| Compound | Space group | System | Functional | Remark | Result |
|---|---|---|---|---|---|
| monoclinic GeSi2N4 | Pm, #6 | - | DFT-PBE | - | lattice parameter a 7.789 Å; lattice parameter b 2.987 Å; unit-cell parameter c 7.819 Å; mass per unit volume 3.884 g cm⁻³; ⟨d_NN⟩ 1.758 Å; β (conventional cell) 119.7 degrees |
| rhombohedral NbSSe | R3m, #160 | 2D form, 3L | DFT (LDA) | doubtful | vacuum work function 6.12 eV |
| In2GaAlN4 | I-4 | neutral In-on-Al antisite, under +1.5% of biaxial strain in the (001) plane, 32-atom cell | HSE06@PBE | - | calculated largest E_g near the Fermi energy 1.700 eV; calculated energy of the lowest unoccupied state relative to the highest occupied state 1.700 eV |
| C49 TiSi2 | Cmcm | Ga substituting for Si (8-fold site), under +1.5% of biaxial strain in the (010) plane, 4.17% Ga | DFT (LDA) | - | DOS within ~0.4 eV of E_F 0.296 states/eV per atom |
| tetragonal AlZn2Ni3 | P4/mmm, #123 | neutral Zn_Al, 24-atom supercell, referenced to the pure elements | DFT-PBE | - | ΔE_f 0.87 eV |
| K2PdCl4 | P4/mmm | Sr substituting for K, 1 in 8 | DFT-r2SCAN | - | lattice parameter a 7.038 Å; unit-cell parameter c 4.035 Å; average distance from the impurity site to the 8 nearest atoms 3.046 Å; atomic volume change ΔΩ/Ω_0 -2.299 % |
| trigonal ordered InP0.5As0.5 | P3m1, #156 | neutral P_In (next to 1 As and 3 P), 36-atom supercell, referenced to the pure elements | PET-OMat-S+D3(BJ) (machine-learned potential) | - | ΔE_f 2.12 eV |
| InSn | C2/m | (010) surface, 5.7 Å film | AM05 | doubtful: the average over energy may be far from the value at the Fermi level itself, and can even change the other way | DOS within ~0.2 eV of E_F 0.398 states/eV per atom |
| ε-FeSi | P2_13, #198 | neutral Li_i, in the silicon-rich limit, using a cell of 32 atoms | DFT-PBE | - | ΔE_f 3.75 eV |
| tetragonal ordered Ta0.5Nb0.5Te4 | P422, #89 | - | DFT-PBE | - | lattice parameter a 6.630 Å; unit-cell parameter c 6.952 Å; mass per unit volume 7.035 g cm⁻³; ⟨d_NN⟩ 2.904 Å; minimum atomic pair distance r_min 2.904 Å |
| trigonal GaInNAs | P3m1, #156 | neutral V_N, 36-atom supercell, referenced to the pure elements | DFT (LDA) | doubtful: it includes the strain energy of another functional's geometry | ΔE_f 1.58 eV |
| TiVO4 | Cmmm | (010) surface, 13.2 Å film | DFT-r2SCAN | doubtful: it includes the strain energy of another functional's geometry | E_surf 0.42 J/m2 |